DFT results

| Crystal | Space group | System | Functional | Remark | A_iso(¹²¹Sb) [MHz] | Axial hyperfine parameter b of ¹²¹Sb (A∥ = A_iso + 2b) [MHz] |
|---|---|---|---|---|---|---|
| β-Si3N4 | P63/m | Sb on N's site, charge -1, spin 1/2, on the N site with 3 Si at a mean 1.74 Å, about Cs symmetry, nucleus: Sb with 3 Si at 2.36 to 2.39 Å, part of the defect, 2.36 Å from the atom with the most spin | r2SCAN on HSE06 geometries | this charge is never the stable one; the isotropic part lacks core polarization; in a test radical the isotropic part was over 25% off the all-electron value | -32.7 | -4.46 |